{"formula": "Mg2ZnO3", "sg": "P-3m1", "xc": "Slack's formula on r2SCAN's elastic constants", "κ_L (Slack, 300 K) [W m-1 K-1]": 31.2}
{"formula": "CsNbO3", "sg": "P-1", "xc": "Slack's formula on r2SCAN+rVV10's elastic constants", "κ_L (Slack, 300 K) [W m-1 K-1]": 0.6}